DD-PBE0 on HSE06 geometries predicts that a gallium–phosphorus divacancy ($\mathrm{V_{Ga}}$–$\mathrm{V_{P}}$) in 3C-GaP (charge -3, spin 1/2, about Cs symmetry, nucleus: P with 4 Ga at 2.35 to 2.41 Å, 2.41 Å from the atom with the most spin) (remark: the isotropic part lacks core polarization) has an isotropic component of the phosphorus-31 hyperfine tensor of 145 MHz and a ³¹P dipolar HFC A$_{dip}$ (A∥ = A$_{iso}$ + 2A_dip) of 14.4 MHz.
HSE06 gives an indium–phosphorus divacancy ($\mathrm{V_{In}}$–$\mathrm{V_{P}}$) in ZB InP (charge -1, spin 1/2, about C3v symmetry, nucleus: P with 4 In at 2.53 to 2.61 Å, 2.53 Å from the atom with the most spin, mean of 6 alike) (remark: this charge is never the stable one; the isotropic part lacks core polarization) an isotropic component of the phosphorus-31 hyperfine tensor of 12.8 MHz and a ³¹P dipolar HFC A$_{dip}$ (A∥ = A$_{iso}$ + 2A_dip) of 5.61 MHz.